Computed values

| formula | symmetry | case | method | remark | surface energy [J/m^2] |
|---|---|---|---|---|---|
| TiVCrMn | P4mm | (110) surface, 10.2 Å film | SG4 | doubtful: it includes the strain energy of another functional's geometry | 3.0 |
| Co4Pd intermetallic | R-3m | (11-20) facet, 8.9 Å thick film | PBEsol | - | 2.3 |
| Y5Ir4In intermetallic | P4/mmm | (110) facet, 4.7 Å thick film | N12 | doubtful: it includes the strain energy of another functional's geometry | 1.2 |
| SrMg2P2O8(10-11) surface | P-3 | 3.9 Å thick film | r2SCAN | - | 0.6 |
| hafnium platinum silicide (HfPt2Si2) | I4/mmm | (100) facet, 7.9 Å thick film | PET-MAD-S 1.6 (machine-learned potential) | - | 1.4 |
| Ba3Ag5 intermetallic | Cmcm | (010) facet, 11.6 Å thick film | HSE06 | doubtful: it includes the strain energy of another functional's geometry | 0.4 |
| Ti2CoCu intermetallic | Fm-3m | (110) facet, 8.4 Å thick film | LDA | doubtful: it includes the strain energy of another functional's geometry | 2.0 |
| L12 Pt3In(111) surface | Pm-3m | 11.5 Å thick film | HSE06 | doubtful: it includes the strain energy of another functional's geometry | 1.4 |
| MgAgZn2 intermetallic | I-4m2 | (100) facet, 8.2 Å thick film | HISS | doubtful: it includes the strain energy of another functional's geometry | 0.9 |
| zinc bismuth oxide (ZnBi2O4) | C2/m | (010) facet, 8.5 Å thick film | r2SCAN+rVV10 | - | 0.9 |
| CaAuAl intermetallic | P4/nmm | (100) facet, 10.7 Å thick film | MS-B86bl | doubtful: it includes the strain energy of another functional's geometry | 0.9 |
| Cs2TcBr6 | Fm-3m | (111) surface, 12.1 Å film | PBEsol | - | 0.1 |
| Ca8PN4(001) surface | F-43m | 5.2 Å thick film | optPBE-vdW | doubtful: it includes the strain energy of another functional's geometry | 0.5 |
| In3NSb2 | I-4m2 | (100) surface, 4.2 Å film | HISS+SOC | doubtful: it includes the strain energy of another functional's geometry | 0.3 |
| calcium copper fluoride (Ca2CuF8) | C2/m | (100) facet, 4.4 Å thick film | SevenNet-0+D3(BJ) (machine-learned potential) | - | 0.7 |
| zirconium palladium aluminum antimonide (Zr2Pd2AlSb) | I-42d | (110) facet, 11.0 Å thick film | r2SCAN | - | 1.8 |
| Ag2In intermetallic | Pnma | (100) facet, 11.9 Å thick film | rev-vdW-DF2 | doubtful: it includes the strain energy of another functional's geometry | 0.9 |
| SrAu2Ga | P63/mmc | (10-10) surface, 11.7 Å film | HSE06 | doubtful: it includes the strain energy of another functional's geometry | 1.0 |
| IrCo2Al4 intermetallic | R-3m | (0001) facet, 19.4 Å thick film | PBEsol | - | 1.9 |
| CaGa3Al | I4mm | (100) surface, 6.5 Å film | HSE06 | doubtful: it includes the strain energy of another functional's geometry | 0.8 |
| titanium molybdenum nitride (TiMoN2) | P-3m1 | (10-10) facet, 9.8 Å thick film | r2SCAN | - | 2.0 |
| Ir2RhCo3 intermetallic | P3m1 | (11-20) facet, 5.3 Å thick film | MACE-MPA-0 (machine-learned potential) | - | 2.4 |
| calcium magnesium copper phosphide (CaMgCu2P2) | P-3m1 | (11-20) facet, 5.9 Å thick film | PET-OMAD-S (machine-learned potential) | - | 1.1 |
| Zr2AuC | Cmcm | (100) surface, 8.1 Å film | PBEsol | - | 2.3 |
| Li2AuSn2 | I41/amd | (001) surface, 14.7 Å film | HSE06 | doubtful: it includes the strain energy of another functional's geometry | 1.0 |
| Nb5VW4 | P4/mmm | (101) surface, 9.4 Å film | r2SCAN+SOC | doubtful: it includes the strain energy of another functional's geometry | 3.3 |
| ordered Mg0.25Zn0.75O(010) surface | Cmcm | 7.8 Å thick film | PBEsol | - | 2.6 |
| Ti2NbAl5 | I4/mmm | (100) surface, 9.8 Å film | PBEsol | - | 1.8 |
| Ta8Sn intermetallic | I4/mmm | (110) facet, 6.9 Å thick film | LDA | doubtful: it includes the strain energy of another functional's geometry | 3.4 |
| Ca3HfZr2N6 | C2/m | (100) surface, 21.1 Å film | LDA | doubtful: it includes the strain energy of another functional's geometry | 1.2 |
| BaMgAg2In intermetallic | I-4m2 | (100) facet, 6.8 Å thick film | r2SCAN | - | 0.7 |
| TiV2Mn | Immm | (100) surface, 8.8 Å film | MACE-MPA-0 (machine-learned potential) | - | 2.5 |